We ran GGA-PBEsol on a neutral Cd vacancy in trigonal HgCdRbCsSb2 [P3m1] (pure-element reservoirs, 24-atom supercell) (remark: doubtful) and found that its E_f is 1.5 eV.
We ran DFT-LDA on neutral interstitial Fe in triclinic Fe9O10 [P-1] (supercell of 38 atoms, under iron-rich conditions) (remark: not the ground state; doubtful: it includes the strain energy of another functional's geometry) and found that its E_f is 0.4 eV.
We ran r²SCAN on a neutral V-on-Sn antisite (10-fold site) in ZrV6Sn4 [C2/m] (33-atom cell, from the pure elements) and found that its E_f is 1.6 eV.
When a neutral S vacancy (next to 2 Nb and 1 V) in NbWV2S8 [Pmm2] (24-atom cell, from the pure elements) is calculated with rVV10, the E_f is 2.3 eV.
When a neutral Pd vacancy in hexagonal GaPdO2 [P6_3/mmc] (pure-element reservoirs, 32-atom supercell) is calculated with GGA-PBEsol, the E_f is 1.7 eV.
When a neutral O vacancy (next to 2 Ni and 1 Te) in Ag3Ni3TeO8 [C2/m] (30-atom cell, from the pure elements) is calculated with GGA-PBEsol (remark: doubtful), the E_f is 1.6 eV.
We ran SOGGA on neutral interstitial Pt in tetragonal Pt3RuSr2Ge4 [P-4m2] (pure-element reservoirs, 30-atom supercell) (remark: doubtful: it includes the strain energy of another functional's geometry) and found that its E_f is 1.4 eV.
We ran GGA-PBEsol on a neutral S vacancy (site 6 of 6) in rhombohedral Zn7S6Se [R3m] (pure-element reservoirs, 42-atom supercell) and found that its E_f is 3.7 eV.
When a neutral Ba-on-Zr antisite in trigonal TaZr2Ba3O9 [P-3m1] (pure-element reservoirs, 30-atom supercell) is calculated with DFT-LDA (remark: doubtful: it includes the strain energy of another functional's geometry), the E_f is 2.4 eV.
When a neutral Te vacancy (site 1 of 2) in monoclinic Ba2GeO2Te2 [P2_1/m] (pure-element reservoirs, 28-atom supercell) is calculated with GGA-PBEsol, the E_f is 1.2 eV.
We ran SevenNet-l3i5 (machine-learned potential) on a neutral Sc vacancy (next to 2 C, 1 P and 3 Se) in triclinic Sc6C2PSe3 [P-1] (pure-element reservoirs, 36-atom supercell) and found that its E_f is 4.2 eV.
We ran PBEsol+D3 on a neutral Li vacancy in monoclinic Sr3Li4Si2N6 [C2/m] (pure-element reservoirs, 45-atom supercell) (remark: doubtful: it includes the strain energy of another functional's geometry) and found that its E_f is 2.4 eV.